1. near-interface regular Zn–O bond, a-Al$_2$O$_3$ on a-InGaZn$_4$O$_7$, 0.2 Å into the amorphous Al2O3 from interface 1, total charge 0, reaction: Zn-O + H2O → Zn-OH + H-O: DFT (r2SCAN) (remark: one path at one site in one model; not checked against measurements) formation energy of the initial state from the neutral site and gas-phase H$_2$O 0.39 eV, energy at the top of the minimum-energy path relative to the unreacted neutral site and isolated H$_2$O 1.78 eV, final-state energy relative to the isolated neutral site and gas-phase H$_2$O 0.50 eV
2. amorphous In-Zn oxide (In:Zn = 1:5), O atom (neighbours Zn at 1.94 Å (which has 4 O), Zn at 2.00 Å (4 O), Zn at 2.01 Å (4 O), Zn at 2.04 Å (4 O); 2.44 Å from the defect) at interstitial H (charge 0; as H on metal; nearest metals Zn at 1.7 Å, Zn at 1.8 Å, Zn at 2.9 Å, Zn at 3.2 Å and Zn at 3.2 Å): HSE06 on r2SCAN geometries (remark: a learned potential made the glass; this form is never the stable one in HSE06) s-orbital spin population in the atom's PAW sphere 0.008 electrons, p-projected spin density integrated over the atomic PAW sphere 0.166 electrons
3. silicon dangling bond backed by three silicon atoms near the interface between nitrided SiO$_2$ and (001) silicon, 1.4 Å into the Si from interface 1: hybrid DFT (HSE06) (remark: one site in one model; this method failed its lab check) E − E$_v$ of Si for the vertical 0 → -1 transition 1.16 eV, ionic relaxation energy in charge state -1 after a vertical transition from charge state 0 0.34 eV, E − E$_v$ of Si for the vertical -1 → 0 transition 0.38 eV, ionic relaxation energy in charge state 0 after a vertical transition from charge state -1 0.44 eV, ΔQ (0/-1) 2.7 amu^½ Å
4. the gas-phase dissociative electron attachment e⁻ + Si(vinyl)F2 → Si(vinyl)F⁻ + F: CCSD(T)//ωB97X-D3(BJ) (remark: not checked against measurements) E$_{th}$ (thermochemical, 0 K) 4.33 eV
5. bare C54-TiSi2(001), reaction [C4H9O3P]H* + MoCl5 → [C4H9O3P]MoCl4* + HCl at a full inhibitor layer of butylphosphonic acid (bound by BuPO3H2 → PC4H10O3* + H*; 3.8 per nm²), 1.57 nm² cell, gas at 10 Pa: transition-state theory on optB88-vdW//r2SCAN+rVV10 (remark: not checked against measurements; each molecule is taken to wait as the bound ion; from a constrained structure, not a true saddle; the constraint may raise the top; the products lie above the transition state; the slab has a lower form; with estimated vibrations) log10 of the reactive uptake coefficient at 400 °C -2.5
6. the reaction Ru(tmm)(CO)3* → Ru(CO)3* + tmm* on Ru(0001) precovered with 7.5 NH per nm², 1.59 nm² cell, tmm: trimethylenemethane: optB88-vdW//rev-vdW-DF2 (remark: the same calculation in rev-vdW-DF2 missed its lab check on clean surfaces' barriers; the barrier may be too high, as the path starts above the reactants' lowest state; DFT didn't follow the whole path; the clean surface's value is doubtful; it binds differently on the clean surface) ΔE$_{TS}$ relative to the clean surface (gas-phase reference for both) 1.85 eV
7. fluorinated monoclinic HfO2(-111), with 18.3 F per nm², reaction HfCl* + F* + SiCl4(g) → HfCl2* + SiFCl3(g) at a top Hf atom (originally bonded to already come out onto the surface, 6.3 Å from its site, and has 6 F), in a rebuilt form of the surface, 1.31 nm² cell: HSE06-D3(BJ)//r2SCAN+rVV10 (remark: not checked against measurements; the surface has many rebuilt forms, and lower ones may exist; the surface is metastable, as it has a lower form) reaction energy ΔE for taking up the ligand -0.28 eV
8. sinoite (disilicon dinitride oxide), Rh substitutional on Si: DD-RSH-CAM (remark: less sure for a partly filled d or f shell; the host's gap may be too wide) E(+1/0) - E$_{VBM}$ 1.91 eV, E$_{CBM}$ - E(+1/0) 6.20 eV, E(0/−1) - E$_{VBM}$ 3.50 eV, E$_{CBM}$ - E(0/−1) 4.61 eV, E(−1/−2) - E$_{VBM}$ 4.86 eV, E$_{CBM}$ - E(−1/−2) 3.25 eV
9. gaseous FeF(CO)4, name: tetracarbonylfluoroiron: ωB97M-V//ωB97X-D3(BJ) change in anion energy upon geometry optimization from the neutral structure -0.81 eV
10. gas-phase reaction Cu(dmap)2 → Cu(CH3N(CH2)CH2CH(CH3)O) + Hdmap, Hdmap: 1-dimethylamino-2-propanol, dmap: 1-dimethylamino-2-propoxide: r2SCAN+rVV10//PBE0-D3(BJ) (remark: not checked against measurements) heat of reaction, ΔH, at 298 K 226.8 kJ mol⁻¹
11. pseudomorphic Co on Ni(100): RPBE (remark: the same calculation in r2SCAN+rVV10 missed its lab check on wetting) per-atom energy of deposited monolayer 1 relative to the unstrained bulk metal (negative if the film wets the substrate) 0.13 eV, change in surface free energy from the first ML at 0 K, with the metal chemical potential set to the bulk metal 0.34 J/m2, first-layer binding energy per atom with respect to isolated gas-phase atoms (positive if bound) 4.22 eV, subsurface burial energy of the first monolayer, per atom (negative if burial is favored) -0.19 eV
12. TaCl5 adsorbed on TiN(111), with a full layer of O in the places of the next N, and H on one O in three, coverage 1.08 per nm², intact: r2SCAN+rVV10 (remark: an idealized termination; a bond of the surface opens) Bader charge on the adsorbate (net, positive for electron loss) -0.23 e, adsorbate-induced work function change 1.08 eV
13. the gas-phase dissociation C6H5F → C6H4F (SMILES Fc1[c]cccc1) + H, parent molecule: fluorobenzene: CCSD(T)//ωB97X-D3(BJ) (remark: not checked against measurements) bond dissociation energy (BDE) at 0 K 4.91 eV
14. clean Si(100)-p(2×2) with buckled dimers, surface Si atom (bonded to 3 Si, and to O of the adsorbate; 0.4 Å below the adsorbate-free surface's top heavy atom) beside reacted Mo(CO)6 (split into C5MoO5 (on Si) and CO (on Si)), coverage 0.85 per nm²: HSE06 ΔSCF on r2SCAN+rVV10 geometries (remark: its lab check passed, but had no case like this; other products may be lower) BE(Si 2p3/2) relative to E$_{vac}$ of the surface prior to adsorption (single-line experimental calibration) 105.33 eV, Si 2p3/2 CLS relative to the substrate component 1.04 eV
15. S-covered Ni(111) at a coverage of 19.2 S atoms/nm², starting from the clean surface, 0.62 nm² cell: rev-vdW-DF2//r2SCAN+rVV10 (remark: a rebuilt layer, which a real surface needn't reach; its electronic state is in doubt; r2SCAN+rVV10 missed its lab check on level shifts) electron work function 5.52 eV, change in surface work function compared with the surface before modification 0.17 eV
16. freestanding (001)-oriented rutile TiO$_2$ (P42/mnm) film 7 cation layers thick, bare: one-shot HSE06 on r2SCAN+rVV10 orbitals and geometries (remark: not checked against measurements; these methods wrongly put other TiO2 phases below rutile) energy above the bulk P42/mnm rutile phase 589.7 meV per cation
17. clean W(110), ordered monolayer of the carboxylic acid C12H24O2 (R-COOH → RCOO* + ½ H2, R = undecyl), 3.54 molecules per nm², 1 per cell: rev-vdW-DF2 (remark: not checked against measurements; a carboxylate has bent over, and binds through its carbon too) grafting energy per molecule from the vapour onto the ungrafted surface (favourable when negative) -3.15 eV, SAM formation energy per area vs the unfunctionalized surface and gas-phase precursor (favorable when negative) -11.1 eV/nm²
18. wurtzite zinc oxide (space group P6$_3$mc), Al–Mg complex (Al$_{\mathrm{Zn}}$–Mg$_{\mathrm{Zn}}$), charge +1, atom: Al with 4 O at 1.79 Å, part of the defect: DFT (r2SCAN) Al Bader charge q (ground state) 2.48 e
19. gaseous RhMe2, name: dimethylrhodium: binary-encounter-Bethe (BEB) theory on Hartree-Fock orbitals with an ωB97M-V threshold (remark: not checked against measurements; Hartree-Fock's electronic state may differ from DFT's) σ$_{ion}$ (total, electron impact, 70 eV) 12.2 Å², σ$_{ion}$ (total, electron impact, 100 eV) 11.9 Å², σ$_{ion}$ (total, electron impact, 200 eV) 9.56 Å², σ$_{ion}$ (total, electron impact, 500 eV) 5.69 Å², σ$_{ion}$ (total, electron impact, 1000 eV) 3.47 Å²
20. decomposition of surface-bound CN to surface-bound carbon and nitrogen atoms on aluminum/nickel-terminated NiAl(110): harmonic transition-state theory on optB88-vdW//rev-vdW-DF2 (remark: the same calculation in rev-vdW-DF2 missed its lab check on barriers) log10 k$_{fwd}$ (s⁻¹) at 200 °C -7.0, log10 k$_{fwd}$ (s⁻¹) at 300 °C -3.6, log10 k$_{fwd}$ (s⁻¹) at 400 °C -1.2, log10 k$_b$ (s⁻¹ per site, unit coverages) at 300 °C -2.0
21. formation of W(NH$_2$NH)(OH)Cl$_4$ from WOCl$_4$ and N$_2$H$_4$ via gas-phase addition: ωB97M-V//ωB97X-D3(BJ) Eckart tunneling coefficient of the highest-lying transition state at 100 °C 7.6, Eckart tunneling coefficient of the highest-lying transition state at 200 °C 3.3, Eckart tunneling coefficient of the highest-lying transition state at 300 °C 2.2, Eckart tunneling coefficient of the highest-lying transition state at 400 °C 1.8
22. a-HfO$_2$/a-In$_3$GaZn$_2$O$_8$ interface with a nearby oxygen vacancy, 4.4 Å into the amorphous HfO2 from interface 1, at a site bonded to 3 Hf: hybrid DFT (HSE06) (remark: one site in one model; shallow levels aren't counted; the defect moves or rebonds away from this site; a lower structure may be missing) charge state stable throughout the band gap of amorphous In$_3$GaZn$_2$O$_8$ 2 e
23. β-silicon nitride (space group P6$_3$/m), Os substitutional on Si, net spin 1 μB at charge -3 and 2 μB at charge -4: hybrid DFT (HSE06) (remark: one charge is never the lowest (negative U); the spin is unsure; an unsure charge correction; such energies were too low in their lab check) optical ionization energy (vertical) for electron detrapping from charge -4 1.92 eV, vertical emission energy for radiative hole capture at charge state -4 3.85 eV
24. CHNH* dissociation to CNH* + H* on Ni-terminated δ-Ni$_2$Si(100) (cell axes ordered b < a < c): harmonic transition-state theory on RPBE//rev-vdW-DF2 log10 k$_{fwd}$ (s⁻¹) at 200 °C 5.9, log10 k$_{fwd}$ (s⁻¹) at 300 °C 7.4, log10 k$_{fwd}$ (s⁻¹) at 400 °C 8.5, log10 k$_b$ (s⁻¹ per site, unit coverages) at 300 °C 8.6
25. amorphous mixed oxide of indium, gallium and zinc in the atomic proportions 2:2:1, In atom (bonded to 5 O at 2.03 to 2.19 Å), defect-free, quenched sample 5: r2SCAN with semicore states (remark: such values missed their lab check, which had only other elements; a learned potential made the glass) C_Q (e²qQ/h) of ¹¹⁵In -246 MHz
26. neutral Mg atom interacting with a neutral Pb atom in vacuum, lowest electronic state found, relative to the separate atoms: scalar-relativistic LDA (remark: not checked against measurements) interatomic potential energy U(r) at r = 0.6 Å 824.0 eV, interatomic potential energy U(r) at r = 0.7 Å 494.2 eV, interatomic potential energy U(r) at r = 0.8 Å 311.7 eV, interatomic potential energy U(r) at r = 0.9 Å 199.7 eV
27. Ni(EtCp)2 adsorbed on Si-terminated NiSi2(111): RPBE//rev-vdW-DF2 (remark: the same calculation in rev-vdW-DF2 missed its lab check) adsorption energy E$_{ads}$ (negative = bound) -0.11 eV, formation energy relative to Ni(s), CH$_4$(g) and H$_2$(g) 16.89 eV
28. amorphous In-Ga-Zn oxide (In:Ga:Zn = 4:1:1), O atom (neighbours Ga at 1.82 Å (which has 4 O), In at 2.11 Å (6 O), In at 2.34 Å (6 O)), defect-free, quenched sample 3, 1 eV broadening, energy scale calibrated to ZnO's measured peak: LAK with a full core hole on r2SCAN geometries (remark: such values missed their lab check; a learned potential made the glass) O K-edge onset energy (σ = 0.25 Mb) 531.36 eV, O K-edge XAS centroid (528–548 eV) 538.27 eV, energy of the 1st of 3 peaks in the oxygen K-edge X-ray absorption spectrum 533.4 eV, O K-edge absorption peak energy (2nd of 3 peaks) 537.6 eV, photon energy at the 3rd of 3 O K-edge absorption maxima 545.5 eV
29. zincblende Ge$_{0.5}$Si$_{0.5}$, Pt substitutional on Si: DD-RSH-CAM distance between Pt and its nearest neighbor Ge in the +1 charge state 2.43 angstrom, Pt off-site displacement, q = +1 0.03 angstrom, distance between Pt and its nearest neighbor Ge in the 0 charge state 2.37 angstrom, Pt off-site displacement, q = 0 0.21 angstrom, distance between Pt and its nearest neighbor Ge in the -1 charge state 2.37 angstrom, Pt off-site displacement, q = -1 0.19 angstrom
30. fcc rhodium, In–vacancy pair (In$_{\mathrm{Rh}}$–V$_{\mathrm{Rh}}$), in the lowest form on its migration path: DFT (PBEsol) (remark: this method missed its lab check) relaxation volume 0.5 Å³
31. electron-impact dissociative attachment of TaI$_5$ gas forming TaI$_4$ and I⁻: r2SCAN-D4//ωB97X-D3(BJ) (remark: not checked against measurements) E$_{th}$ (thermochemical, 0 K) -1.02 eV
32. amorphous mixed oxide of indium, gallium and zinc in the atomic proportions 3:2:1, In atom (neighbours O at 2.03, 2.08, 2.12, 2.33 and 2.36 Å; nearest metal In at 3.28 Å), defect-free, quenched sample 1: LAK ΔSCF on r2SCAN geometries (remark: not checked against measurements; a learned potential made the glass) indium 3d core-level binding energy minus its mean value in the film without defects 0.29 eV